Compound & Symmetry & System & Functional & Result \\
\hline
Mo3CuAl2 & Pm & on the lattice of Ti3CuAl2 & HSE06 & DOS near E$_F$ (about ±0.2 eV) 0.529 states/eV per atom \\
rhombohedral GaIn$_4$As$_2$P$_3$ & R3m & - & PBEsol & shear modulus (VRH average) 30.79 GPa; aggregate Young's modulus Y (VRH) 79.51 GPa; C$_{11}$ 108.6 GPa; C$_{12}$ 43.16 GPa; C$_{13}$ 36.25 GPa; C$_{33}$ 122.8 GPa \\